Calculated properties

a-SiO2 (4.1 F/nm²), etch step (*O)2SiF2 + CF4(g) → (*O)SiF3 + *OCF3 (CF4 breaking the Si-O back bond; once the site has reacted with 1 HF), fourfold-coordinated Si, initially 1.56/1.57 Å from its F neighbors and 1.60/1.60 Å from its O neighbors, 1.60 Å bond dissociates, 1.45 nm² simulation cell by rev-vdW-DF2//r2SCAN+rVV10 (remark: r2SCAN+rVV10 missed its lab check on barriers; one patch of a glass that a learned potential made; one site of one small amorphous model; the surface is metastable, as it has a lower form) -> activation barrier (from the adsorbed state) 3.03 eV, transition-state energy (relative to the separated reactants) 2.81 eV, reverse barrier 3.04 eV, overall barrier (largest rise from any state to a later one) 3.03 eV